Simulation summary

HSE06 hybrid DFT run on Cu4MgY in No. 216, r2SCAN structure finished: product of bulk resistivity and electron mean free path, ρ₀λ, for constant mean free path = 13.0 ×10⁻¹⁶ Ω m²
HSE06 hybrid DFT run on GeNb3S6 in No. 193, r2SCAN structure finished: a-axis ρ₀λ figure of merit in the constant-mean-free-path approximation = 24.2 ×10⁻¹⁶ Ω m², (ρ₀λ)_c, constant mean free path = 391 ×10⁻¹⁶ Ω m², constant-mean-free-path ρλ (harmonic mean over the three principal axes) = 35.2 ×10⁻¹⁶ Ω m²
LAK run on Nb6Sn6Y in No. 191, r2SCAN structure finished: a-axis ρ₀λ figure of merit in the constant-mean-free-path approximation = 46.2 ×10⁻¹⁶ Ω m², (ρ₀λ)_c, constant mean free path = 57.8 ×10⁻¹⁶ Ω m², constant-mean-free-path ρλ (harmonic mean over the three principal axes) = 49.5 ×10⁻¹⁶ Ω m²
r2SCAN meta-GGA run on cubic Bi2Pt, r2SCAN structure (remark: without dispersion, so weakly bound layers or chains may lie too far apart) finished: product of bulk resistivity and electron mean free path, ρ₀λ, for constant mean free path = 29.3 ×10⁻¹⁶ Ω m²
LAK run on AlC2Ta3 MAX phase, r2SCAN structure finished: a-axis ρ₀λ figure of merit in the constant-mean-free-path approximation = 80.2 ×10⁻¹⁶ Ω m², (ρ₀λ)_c, constant mean free path = 108 ×10⁻¹⁶ Ω m², constant-mean-free-path ρλ (harmonic mean over the three principal axes) = 87.8 ×10⁻¹⁶ Ω m²
r2SCAN + SOC run on YCuSi in P63/mmc, r2SCAN structure finished: a-axis ρ₀λ figure of merit in the constant-mean-free-path approximation = 24.6 ×10⁻¹⁶ Ω m², (ρ₀λ)_c, constant mean free path = 33.7 ×10⁻¹⁶ Ω m², constant-mean-free-path ρλ (harmonic mean over the three principal axes) = 27.0 ×10⁻¹⁶ Ω m²
DFT (PBEsol) run on GeHfRh in No. 189, r2SCAN structure finished: a-axis ρ₀λ figure of merit in the constant-mean-free-path approximation = 21.4 ×10⁻¹⁶ Ω m², (ρ₀λ)_c, constant mean free path = 13.5 ×10⁻¹⁶ Ω m², constant-mean-free-path ρλ (harmonic mean over the three principal axes) = 17.9 ×10⁻¹⁶ Ω m²
TASK run on AlC2Ti3 MAX phase (remark: not checked against measurements) finished: a-axis ρ₀λ figure of merit in the constant-mean-free-path approximation = 15.0 ×10⁻¹⁶ Ω m², (ρ₀λ)_c, constant mean free path = 68.4 ×10⁻¹⁶ Ω m², direction-averaged ρ₀λ product (constant mean free path approximation) = 20.3 ×10⁻¹⁶ Ω m²
DFT (PBEsol) run on CaNi2Si in No. 194, r2SCAN structure finished: a-axis ρ₀λ figure of merit in the constant-mean-free-path approximation = 7.23 ×10⁻¹⁶ Ω m², (ρ₀λ)_c, constant mean free path = 34.1 ×10⁻¹⁶ Ω m², constant-mean-free-path ρλ (harmonic mean over the three principal axes) = 9.80 ×10⁻¹⁶ Ω m²
r2SCAN meta-GGA run on GeHfMo in No. 62, r2SCAN structure, axes b < a < c finished: a-axis ρ₀λ figure of merit in the constant-mean-free-path approximation = 21.5 ×10⁻¹⁶ Ω m², b-axis ρ₀λ figure of merit in the constant-mean-free-path approximation = 28.0 ×10⁻¹⁶ Ω m², (ρ₀λ)_c, constant mean free path = 21.0 ×10⁻¹⁶ Ω m², constant-mean-free-path ρλ (harmonic mean over the three principal axes) = 23.1 ×10⁻¹⁶ Ω m²
r2SCAN meta-GGA run on C3Lu2Mo2 in No. 12, r2SCAN structure, axes b < c < a finished: constant-mean-free-path ρλ (harmonic mean over the three principal axes) = 25.9 ×10⁻¹⁶ Ω m²
DFT (PBEsol) run on α-MoSi2, r2SCAN structure finished: a-axis ρ₀λ figure of merit in the constant-mean-free-path approximation = 60.2 ×10⁻¹⁶ Ω m², (ρ₀λ)_c, constant mean free path = 42.7 ×10⁻¹⁶ Ω m², constant-mean-free-path ρλ (harmonic mean over the three principal axes) = 53.0 ×10⁻¹⁶ Ω m²